| compound | case | functional | remark | thermodynamic energy threshold E_thr at 0 K [eV] |
|---|---|---|---|---|
| gas-phase dissociative ionization e⁻ + Si(SiMe3)F2 → Si(SiMe3)F⁺ + F + 2 e⁻ | - | r²SCAN-D4//ωB97X-D3(BJ) | not checked against measurements | 12.94 |
| gas-phase dissociative ionization e⁻ + Mo(NCMe)2 → Mo(NCMe) + MeCN⁺ + 2 e⁻ | NCMe: acetonitrile | r²SCAN-D4//ωB97X-D3(BJ) | not checked against measurements; an electronic state is unsure | 12.06 |
| electron-impact dissociative attachment of NiPr gas forming (CH₃)₂CN and H⁻ | parent molecule: isopropylnitrene | ωB97M-V//ωB97X-D3(BJ) | not checked against measurements | 0.38 |
| gas-phase CO⁺ formation via e⁻ + W(CO)(NO) → W(NO) + CO⁺ + 2e⁻ | - | B2GP-PLYP-D3(BJ)//ωB97X-D3(BJ) | not checked against measurements; spin-contaminated; a ground state's spin is unsure | 15.93 |
| gas-phase dissociative electron attachment e⁻ + Ni(EtCp)H → NiH⁻ + EtCp | - | ωB97M-V//ωB97X-D3(BJ) | not checked against measurements; a ground state's spin is unsure | 2.32 |
| gas-phase ion-pair formation e⁻ + SiMe3(nPr) → SiMe2(nPr)⁺ + CH3⁻ + e⁻ | - | B2GP-PLYP-D3(BJ)//ωB97X-D3(BJ) | not checked against measurements | 9.90 |
| gas-phase ion-pair formation e⁻ + NiCp → Ni⁺ + Cp⁻ + e⁻ | - | PBE0-D3(BJ)//ωB97X-D3(BJ) | not checked against measurements | 8.79 |
| the gas-phase dissociative ionization e⁻ + SnMe3(SiCl3) → SnMe2(SiCl3)⁺ + CH3 + 2 e⁻ | - | B2GP-PLYP-D3(BJ)//ωB97X-D3(BJ) | not checked against measurements | 9.62 |